DFT results

When WOs5Al7 in I4mm, #107 is calculated with DFT-r2SCAN, the theoretical density is 12.19 g/cm^3, the decomposition energy (negative if stable) is 50 meV atom⁻¹, the cohesive energy of the solid is 6.15 eV/atom and the N(EF) is 0.21 per eV per atom.
When InSbO2F4 in P21/c, #14 is calculated with r2SCAN+rVV10, the theoretical density is 5.82 g/cm^3, the decomposition energy (negative if stable) is 116 meV atom⁻¹ and the cohesive energy of the solid is 4.04 eV/atom.
When Co5Cu3Al7Si in R3m, #160 is calculated with DFT-r2SCAN, the theoretical density is 6.16 g/cm^3, the decomposition energy (negative if stable) is 65 meV atom⁻¹, the cohesive energy of the solid is 4.44 eV/atom and the N(EF) is 0.39 per eV per atom.
We ran DFT-r2SCAN on YCuMg2S4 in Cmcm, #63 and found that its theoretical density is 3.73 g/cm^3 and its cohesive energy of the solid is 4.49 eV/atom.
We ran DFT-r2SCAN on ErAuSn in P63mc, #186 and found that its theoretical density is 11.62 g/cm^3, its decomposition energy (negative if stable) is 70 meV atom⁻¹ and its N(EF) is 0.11 per eV per atom.
When In2Nb4N3 in P-6m2, #187 is calculated with DFT-r2SCAN, the theoretical density is 8.37 g/cm^3, the cohesive energy of the solid is 5.81 eV/atom and the N(EF) is 0.369 per eV per atom.
We ran r2SCAN+rVV10 on CsTaMoSe2S2 in Pmm2, #25 and found that its theoretical density is 6.10 g/cm^3, its decomposition energy (negative if stable) is -6 meV atom⁻¹ and its cohesive energy of the solid is 5.00 eV/atom.
When Lu3MgAs3Te in P-3m1, #164 is calculated with r2SCAN+rVV10, the theoretical density is 7.56 g/cm^3, the decomposition energy (negative if stable) is 172 meV atom⁻¹, the cohesive energy of the solid is 4.77 eV/atom and the N(EF) is 0.26 per eV per atom.
When Nb4Al4Si4C11 in R-3m, #166 is calculated with DFT-r2SCAN, the theoretical density is 4.76 g/cm^3, the decomposition energy (negative if stable) is 58 meV atom⁻¹, the cohesive energy of the solid is 6.53 eV/atom and the N(EF) is 0.13 per eV per atom.
Experiment gives Ag (Fm-3m) a density of 10490 kg/m³ (>99% pure). We ran DFT (LDA) on Ag in P-3m1 and found that its theoretical density is 10.31 g/cm^3, its decomposition energy (negative if stable) is 95 meV atom⁻¹ and its N(EF) is 0.27 per eV per atom.
We ran DFT-r2SCAN on Hf4Sn2N3 in P-3m1, #164 and found that its theoretical density is 11.98 g/cm^3, its cohesive energy of the solid is 6.42 eV/atom and its N(EF) is 0.369 per eV per atom.
We ran DFT-r2SCAN on Ca8In2O11 in C2/m, #12 and found that its theoretical density is 4.28 g/cm^3, its decomposition energy (negative if stable) is 26 meV atom⁻¹ and its cohesive energy of the solid is 5.39 eV/atom.
When LiAs3O8 in C2/c, #15 is calculated with r2SCAN+rVV10, the theoretical density is 5.54 g/cm^3 and the cohesive energy of the solid is 4.24 eV/atom.
We ran DFT-r2SCAN on Pd5Te6 in P-31m, #162 and found that its theoretical density is 8.54 g/cm^3, its decomposition energy (negative if stable) is 28 meV atom⁻¹, its cohesive energy of the solid is 3.44 eV/atom and its N(EF) is 0.57 per eV per atom.
When SrPt4P6 in C2/c, #15 is calculated with DFT-r2SCAN, the theoretical density is 9.15 g/cm^3, the decomposition energy (negative if stable) is -25 meV atom⁻¹ and the cohesive energy of the solid is 5.01 eV/atom.
When CuCo2PdTe6 in P-31m, #162 is calculated with DFT-r2SCAN, the theoretical density is 7.96 g/cm^3, the decomposition energy (negative if stable) is 44 meV atom⁻¹, the cohesive energy of the solid is 3.28 eV/atom and the N(EF) is 0.34 per eV per atom.